Simulation summary

r2SCAN0 predicts that antimony sulfide (Sb$_2$S$_3$) (space group Pmn2$_1$, No. 31) has a calculated smallest direct gap of 2.920 eV. In experiments on Sb2S3 (Pnma), the smallest direct gap is 1.72 eV (single crystal, direct, optical absorption). sX-LDA gives Cd3Zn5S6Se2 (space group P3m1) a calculated smallest direct gap of 1.482 eV. HSE06 predicts that wurtzite ZnO (space group P63mc) has a calculated smallest direct gap of 2.494 eV. In the lab, it shows a band gap of 3.37 eV (wurtzite). HSE06 predicts that chalcopyrite silver aluminium sulfide (under biaxial strain of +1.2% in the (001) plane) has a calculated smallest direct gap of 3.174 eV, an energy difference ΔE with respect to the unstrained lattice of 0.742 meV/atom and an avg. in-plane stress (+ = tension) of 0.770 GPa. Experimentally, unstrained AgAlS2 (chalcopyrite, I-42d) has a band gap of 3.13 eV. DD-r2SCANH gives cadmium oxide (CdO) (space group I4/m, No. 87) (+1.2% [100] uniaxial strain) a calculated smallest direct gap of 2.152 eV. Measurements on unstrained CdO (Fm-3m) find a smallest direct gap of 2.2 eV. HSE06 gives La2YScO6 (space group P-6m2) a calculated smallest direct gap of 2.990 eV. HISS+SOC predicts that Li6As2O6SeS (space group R3) has a calculated smallest direct gap of 3.955 eV. r2SCAN gives GaAl2As3 (space group P3m1) (+2% biaxial strain in the (10-10) plane, other dimensions held) a calculated smallest direct gap of 1.284 eV.